Calculated properties

1. Cr1 Li1 Se2 (space group P-3m1): HSE06 calculated Eg 1.52 eV
2. Cd1 Ge1 K2 (space group Cmcm), external pressure of 1 GPa: r²SCAN50 calculated Eg 2.05 eV
3. Co2 Mn8 Pd1 Pt1 (space group C2/m), lattice parameters set to Co2PdPtNi8 values: HSE06 calculated Eg 0.00 eV
4. S2 Se1 Sn2 Zn1 (space group Cmc2_1): HSE06 calculated Eg 1.58 eV
5. NiAgCu2 (space group P2/m): SOGGA calculated Eg 0.00 eV
6. Pb3 S2 Te1 (space group P6_3mc): HSE06 calculated Eg 1.79 eV
7. B2 Co1 O4 (space group C2/c), collinear uudd ordering: N12 calculated Eg 0.00 eV
8. ordered Mg0.5Hg0.25Zn0.25S (space group I-42m), [100], [001] shear strain component = +2.25%: HSE06 calculated Eg 2.78 eV
9. Hf2Sn3S2Se8 (space group P3m1), +4.5% biaxial strain in the (0001) plane: HSE06+D3 calculated Eg 1.33 eV
10. Sr2AgCuS2F2 (space group P-4m2): evGW0@r²SCAN calculated Eg 2.45 eV
11. Ga1 Pt6 W1 (space group P4/mmm): HSE03 calculated Eg 0.00 eV
12. Mg2 Ni1 O3 (space group P-3m1): HSE06 calculated Eg 5.07 eV
13. Cs2 Te3 (space group Cmc2_1), +2% axial strain in the [100] direction: SCAN calculated Eg 0.71 eV
14. Cl3 Na1 Sn1 (space group P1), lattice parameters set to AgSnCl3 values: evGW0@r²SCAN calculated Eg 5.07 eV
15. O6 Pb3 W1 (space group Fm-3m), external pressure of 3 GPa: HSE03 calculated Eg 0.77 eV
16. Br2 La2 Sn1 (space group R-3m): optPBE-vdW calculated Eg 0.32 eV
17. CdIn2SiO6 (space group R3), +4.5% uniaxial strain along [0001]: HSE06 calculated Eg 2.79 eV
18. Fe1 P1 Te1 (space group P2_1/c): HSE06 calculated Eg 1.87 eV
19. Co2 Mo1 Pt1 (space group I4/mmm), external pressure of 2.5 GPa: LDA calculated Eg 0.00 eV
20. Cr2 N1 (space group I4_1/amd): HISS calculated Eg 0.00 eV; vs experimental value: Cr2 N1 (P-31m): band gap 0 eV (metallic, no gap)
21. V2FePt9 (space group P4/mmm): HSE12 (remark: doubtful: the cell isn't fully relaxed) calculated Eg 0.00 eV
22. ordered Mg0.6Hg0.4S0.6Te0.4 (space group I-4m2): HSE06 calculated Eg 1.28 eV
23. Ge5 Si1 Sn6 (space group P3m1), biaxial ε∥ = -0.8%, (0001) plane: HSE06 calculated Eg 0.00 eV
24. Ti3TaC2N2 (space group R-3m): BLYP calculated Eg 0.00 eV
25. ordered Mg1.5Cd0.5SnSe3 (space group P4mm): HSE06 calculated Eg 0.00 eV
26. Cd1 Cu4 S5 (space group I-4): HSE06 calculated Eg 0.00 eV
27. SrPd2SnP (space group I4mm), +2.4% biaxial strain in the (001) plane: LDA calculated Eg 0.00 eV
28. hexagonal ZnSe, -2.25% axial strain in the [1-100] direction: HISS calculated Eg 2.84 eV; vs experimental value: unstrained ZnSe (wurtzite, P63mc): band gap 2.8 eV (300 K, direct)
29. Bi2 U1 Y1 (space group P4/mmm): PBEsol calculated Eg 0.00 eV
30. rock-salt KBr (space group Fm-3m), -1.5% axial strain in the [111] direction: DD-RSH-CAM calculated Eg 7.61 eV; vs experimental value: unstrained KBr (Fm-3m): band gap 7.5 eV
31. Ge2 Zr1 (space group P6_222), lattice parameters set to TiGe2 values: WC calculated Eg 0.00 eV; vs experimental value: unstrained Ge2 Zr1 (oC12 (ZrSi2), Cmcm): band gap 0 eV (a metal, no gap)
32. SeO2 (space group P212121): LAK calculated Eg 3.98 eV